Formula, Space group, Case, Functional, E_f [eV]
monoclinic AgZnAsS₃, No. 9, "neutral missing As atom, As-rich growth conditions", r2SCAN, 2.44
monoclinic Co₂PdTa₄Se₁₂, No. 12, "neutral missing Ta atom, 4i site at (0.25, 0, 0.59), Ta-rich conditions", r2SCAN+rVV10, 4.65
La2Hf2O7, P21, "neutral O vacancy, site 2a at 0.46 0.73 0.52, O-rich", r2SCAN, 6.75
Zr5ZnSn3, P63/mcm, "neutral Zn vacancy, Zn-rich", r2SCAN, 1.10
Cu3Au-type Pt₃Sn, -, "neutral missing Pt atom, Pt-rich growth conditions", r2SCAN, 0.59
orthorhombic Sc₂SeS₂, No. 71, "neutral missing S atom, S-rich growth conditions", r2SCAN, 4.21
tetragonal La₂Sb, No. 139, "neutral missing Sb atom, Sb-rich growth conditions", r2SCAN+rVV10, 4.70
monoclinic Ag₂SiS₃, No. 14, "neutral missing Ag atom, Wyckoff 4e, x = 0.01, y = 0.11, z = 0.39, silver-rich growth conditions", r2SCAN, 0.44
6H-SrIrO3, C2/c, "neutral Ir vacancy, site 8f at 0.02 0.34 0.15, Ir-rich", r2SCAN, 0.58
tetragonal Cs₂HgF₄, No. 139, "neutral missing Cs atom, Cs-rich growth conditions", r2SCAN, 5.33
WC-type MoN, P-6m2, "neutral N vacancy, N-rich", r2SCAN, 0.19
orthorhombic Ti₂GeSi₃, No. 59, "neutral missing Ti atom, 2a site (0.25, 0.25, 0.14), Ti-rich conditions", r2SCAN, 2.68
CrB-type ScSi, Cmcm, "neutral Sc vacancy, Sc-rich", r2SCAN, 3.38
hexagonal TaRu₇, No. 187, "neutral missing Ru atom, 3j, frac. coords. 0.5 0.5 0, μ_Ru at the Ru-rich limit", r2SCAN, 2.50
GdNiO3, Pnma, "neutral O vacancy, site 8d at 0.2 0.55 0.7, O-rich", r2SCAN+U, 2.12
sarcopside-type Ni3(PO4)2, P21/c, "neutral Ni vacancy, site 2a at 0 0 0, Ni-rich", r2SCAN+U, 5.24
full-Heusler Co₂MnGa, -, "neutral missing Co atom, Co-rich growth conditions", r2SCAN, 1.02
monoclinic magnesium sesquicarbide, No. 12, "neutral missing C atom, 4i site at (0.2, 0, 0.24), C-rich conditions", r2SCAN, 2.42
monoclinic Fe₂O₂(TeO₃), No. 14, "neutral missing O atom, Wyckoff 4e, x = 0.23, y = 0.11, z = 0.69, oxygen-rich growth conditions", r2SCAN+U, 3.09
tetragonal strontium hafnate, No. 140, "neutral missing Sr atom, Sr-rich growth conditions", r2SCAN, 9.66
rhombohedral Ca₃Si₉B₃₆C, No. 160, "neutral missing Ca atom, Ca-rich growth conditions", r2SCAN, 4.13
triclinic LiH₂C₅O₄, No. 2, "neutral missing H atom, 2i site at (0.35, 0.44, 0.33), H-rich conditions", r2SCAN, 2.54
monoclinic TlNbOBr₄, No. 5, "neutral missing Br atom, Wyckoff position 4c at (0.14, 0.49, 0.34), Br-rich limit", r2SCAN+rVV10, 2.07
rhombohedral Zr₃O, No. 155, "neutral missing Zr atom, 9d (0.34, 0, 0), Zr-rich chemical potentials", r2SCAN, 2.93
rhombohedral MgSn(BO₃)₂, No. 148, "neutral missing Mg atom, Mg-rich growth conditions", r2SCAN, 11.11
rock-salt NbC, Fm-3m, "neutral Nb vacancy, Nb-rich", r2SCAN, 4.20
orthorhombic Ge₄Se₉, No. 29, "neutral missing Se atom, 4a site (0.11, 0.83, 0.33), Se-rich conditions", r2SCAN+rVV10, 0.66
tetragonal Ba₄Zr₃TiO₁₂, No. 107, "neutral missing O atom, 2a site (0, 0, 0.51), O-rich conditions", r2SCAN, 6.12
rhombohedral ZrNi₉In₂, No. 166, "neutral missing In atom, In-rich growth conditions", r2SCAN, 1.74
tetragonal Pt₃Al, No. 140, "neutral missing Pt atom, Wyckoff position 8h (0.21, 0.71, 0), in the Pt-rich limit", r2SCAN, 1.45
danburite (CaSi₂B₂O₈), -, "neutral missing Ca atom, Ca-rich growth conditions", r2SCAN, 11.83
LaCo3Ga2, P6/mmm, "neutral La vacancy, site 1a at 0 0 0, La-rich", r2SCAN, 2.19